ωB97M-V/SMD//B3LYP-D4 with 12 explicit outer waters predicts that [Co(C3H6NO2)(H2O)4]⁺(aq) (octahedral, quartet, ligand bound by 1 amine N and 1 carboxyl O; ligand, in any protonation state: β-alaninate) has a total IAO charge on the outer water molecules of 0.28 e.

ωB97M-V/SMD//B3LYP-D4 with 12 explicit outer waters gives [NiF(H2O)5]⁺(aq) (octahedral, S = 1) a total IAO charge on the outer water molecules of 0.37 e.